Formula, Symmetry, Case, Functional, Remark, ⟨σ_∥⟩ (tension positive) [GPa]
ScIn2YN4, P3m1, +3% isotropic strain within the (11-20) plane, r2SCAN, -, 5.244
CoAsP, P21, -2.4% isotropic strain within the (001) plane, PBE, doubtful, -9.086
bcc Fe, -, +3% isotropic strain within the (001) plane, WC, doubtful, 8.732
SnPbSeTe, P21/m, -2.4% isotropic strain within the (100) plane, PBEsol, -, -2.444
HfTiO4, P-421m, -1.6% isotropic strain within the (110) plane, PBE, -, -9.533
tetragonal perovskite SrZrO3, -, +2.4% isotropic strain within the (001) plane, PBEsol, -, 6.459
RbCdSb, P4/nmm, "biaxially strained by +2.4% in the (001) plane, cell otherwise fixed", LDA, -, 1.485
kesterite-type Cu2ZnSnSe4, -, -2.25% isotropic strain within the (001) plane, PBEsol, doubtful, -1.731
Ga3AsSb2, I-4m2, +3% isotropic strain within the (001) plane, LAK, -, 2.636
Si3Ge3N8, Pm, "biaxially strained by +2.25% in the (010) plane, cell otherwise fixed", PBEsol, -, 10.81
willemite-II Si3N4, -, +1% isotropic strain within the (111) plane, PBE, -, 5.791
Hf3ZrSi4S4, I4mm, +1.6% isotropic strain within the (100) plane, r2SCAN, -, 3.993
W2Mo3N5, P-6m2, +1.6% biaxial strain in the (0001) plane, PBEsol, -, 10.29
FePb2TaO6, Fm-3m, +2% isotropic strain within the (111) plane, PBEsol, -, 5.655
IrAgCuIn, Pmmm, -2.25% isotropic strain within the (001) plane, PBEsol, doubtful, -6.642
orthorhombic Cu2GeSe3, Imm2, -0.5% biaxial strain in the (001) plane, PBEsol, doubtful, -0.453